Formula & System & Theory & Remark & Threshold H ion energy for any lasting displacement damage [eV] & Threshold He ion energy for any lasting displacement damage [eV] & Threshold B ion energy for any lasting displacement damage [eV] & Threshold F ion energy for any lasting displacement damage [eV] & Threshold Ar ion energy for any lasting displacement damage [eV] & Threshold As ion energy for any lasting displacement damage [eV] \\
\hline
antimony telluride & primary knock-on antimony atom, tetradymite-type (R-3m), 6-fold Te coordination of the PKA, 140 atoms, 0 K, r2SCAN+rVV10 lattice constants, PKA direction [-1 0.13 0.87 0.07] in four-index hexagonal notation, 18° from the nearest PKA→neighbour bond vector, passing 0.9 Å from the Te atom 2.8 Å along its path & r2SCAN molecular dynamics & not checked against measurements; from the kinematics of one head-on collision with a free atom & 955 & 252 & 104 & 66.6 & 41.8 & 33.0 \\